crystal; space group; system; functional; remark; ω_max(Γ) [1/cm]
AlGa3AsSb3; Pmm2; -; PBEsol; without LO-TO splitting; 330
Ag₂Cu₂LaLuZn₆; Imm2; +1.6% equibiaxial strain in (010); r2SCAN; without LO-TO splitting; 230
strontium metatantalate; C2/m; -; PBEsol; without LO-TO splitting; 843
hcp silver; -; -; HSEsol; without LO-TO splitting; 177